Simulation summary

The (11-22) surface of Ge4 W1 Zr1 [P6422, no. 181] was studied in r²SCAN, where its surface energy γ equals 1.24 J m⁻².
Within r²SCAN, the (100) surface of Al1 Ba3 N3 [P21/c, no. 14] is found to have a surface energy γ of 0.29 J m⁻².
Within r²SCAN, the (10-11) surface of Gd1 H1 S1 [P-6m2, no. 187] (remark: may be polar) is found to have a surface energy γ of 1.63 J m⁻².
Within r²SCAN, the (010) surface of B2 Fe2 Ge1 [Cmmm, no. 65] is found to have a surface energy γ of 0.43 J m⁻².
Within PBEsol, the (10-13) surface of B36 V17 Zr1 [P6/mmm, no. 191] is found to have a surface energy γ of 3.06 J m⁻².
Within LDA, the (01-12) surface of C4 Ca1 Hf7 N4 [R3m, no. 160] is found to have a surface energy γ of 1.73 J m⁻².
Within r²SCAN, the (011) surface of Bi12 F1 O27 Pd1 Ta3 [P1, no. 1] is found to have a surface energy γ of 0.63 J m⁻².
Within r²SCAN, the (150) surface of Ga3 Pt1 [Cmcm, no. 63] is found to have a surface energy γ of 0.79 J m⁻².
The (10-13) surface of H1 N1 O1 W1 [P3m1, no. 156] was studied in r²SCAN+rVV10 (remark: may be polar), where its surface energy γ equals 1.92 J m⁻².
Within r²SCAN, the (10-12) surface of Al1 Fe2 Ta4 [P6/mmm, no. 191] is found to have a surface energy γ of 2.75 J m⁻².
The (0001) surface of Bi3 C4 Ga2 Ti8 [R3m, no. 160] was studied in r²SCAN, where its surface energy γ equals 0.05 J m⁻².
The (1-11) surface of TlCuZn12S14 [P1] was studied in r²SCAN (remark: may be polar), where its surface energy γ equals 0.62 J m⁻².
Within r²SCAN+U, the (112) surface of B1 F5 Ni1 [I-4, no. 82] is found to have a surface energy γ of 0.36 J m⁻².
Within r²SCAN, the (010) surface of Hf2TiN [Immm] is found to have a surface energy γ of 2.02 J m⁻².
Within r²SCAN+rVV10, the (112) surface of Rh2 Sb1 Sc1 Te1 Zr1 [P-4m2, no. 115] is found to have a surface energy γ of 1.61 J m⁻².
The (100) surface of Al5 Cs1 Te12 Zn4 [P1, no. 1] was studied in r²SCAN+rVV10, where its surface energy γ equals 0.49 J m⁻².